Compound	Case	Functional	Remark	¹⁷O C_Q [MHz]
amorphous InGaZnO4 quenched at 270 K/ps	O atom (bonded to 1 In, 2 Ga and 1 Zn; 2.90 Å from the defect) at interstitial H (charge +1; as a hydroxyl; nearest metals Ga at 2.4 Å, Zn at 2.6 Å, Ga at 2.6 Å, In at 2.7 Å and In at 2.7 Å)	HSE06 on r2SCAN geometries	such values missed their lab check; a learned potential made the glass	-3.18